First-principles data

According to r²SCAN, K₂Se₅ (C2/m) (P = 4 GPa) has an electron effective mass of 0.27 mₑ.

According to PBEsol+DMFT, AlMn (P4/mmm) (+3% uniaxial deformation along [110], cell otherwise fixed) has a largest long-lived d-shell local moment in the paramagnetic state of 2.346 μB and a max. d-shell μ_inst of 2.817 μB.

According to r²SCAN, Ir₃MoSi₅ (P3m1) has a bulk modulus K of 212 GPa.

At the r²SCAN level, Fe₃Nb₂ (I4/mmm) shows a mean atomic volume of 14.1 Å3/atom.